Calculated properties

TiMoCN (P-3m1); HSE06 hybrid DFT; net magnetic moment 0.2 μB per atom
CrIr3 (Pm-3m); optPBE-vdW; net magnetic moment 0.3 μB per atom
HfFe2Al (Fm-3m); TASK; net magnetic moment 1.0 μB per atom
D03 Fe3Ga; LDA (VWN); net magnetic moment 1.4 μB per atom
WFeCo4 (F-43m); DFT-LDA; net magnetic moment 0.8 μB per atom
MoCo3Ni4 (I4/mmm); DFT (PBEsol); net magnetic moment 0.6 μB per atom
Sc2MnFeCoAl (P21/m), 1:1 superlattice; r2SCAN meta-GGA; net magnetic moment 0.7 μB per atom
TaNbCr3Co (P2/m), 1 + 1 superlattice; SOGGA; net magnetic moment 0.1 μB per atom
Zn2VSe4 (I-4); AM05; net magnetic moment 0.1 μB per atom
BaSrRuNbO6 (F-43m), 1 + 1 superlattice; SCAN; net magnetic moment 0.0 μB per atom
zircon gadolinium vanadate; DFT (PBEsol); net magnetic moment 1.2 μB per atom
Fe2Pd4CuAg (P4/mmm), 1:1 superlattice; DFT (PBEsol); net magnetic moment 0.9 μB per atom
WFe3 (Cmcm); r2SCAN meta-GGA; net magnetic moment 1.5 μB per atom
CeSeCl (P4/nmm); PBEsol+U; net magnetic moment 0.3 μB per atom
Mg2Cd2CoCu3 (P4/mmm), 2:2 superlattice; r²SCAN-L (remark: doubtful: differences from other cells or methods may come from unequal k-meshes, smearings or other settings); net magnetic moment 0.2 μB per atom
Er2B3C2 (Cmmm); HISS; net magnetic moment 0.9 μB per atom
Mn2AlIn (P4/mmm); PBEsol+SOC; net magnetic moment 1.3 μB per atom
RuCoCuAl (P4mm); DFT (PBEsol); net magnetic moment 0.4 μB per atom
FeCoC (P21212), 2:2 superlattice; HSE06 hybrid DFT (remark: doubtful: the cell isn't fully relaxed); net magnetic moment 1.0 μB per atom
Co10CuPd (P-6m2), 1:1 superlattice; r2SCAN meta-GGA; net magnetic moment 1.5 μB per atom
FeCoSi (Pnma); optPBE-vdW; net magnetic moment 0.7 μB per atom
FePd2Cu (P4/mmm); r2SCAN meta-GGA; net magnetic moment 1.0 μB per atom
MnFeCo6Ga4 (Cmmm), 2:2 superlattice; r2SCAN meta-GGA; net magnetic moment 0.9 μB per atom
Li2MnBr2Cl2 (Pmm2), 2 + 2 superlattice; r2SCAN meta-GGA; net magnetic moment 0.7 μB per atom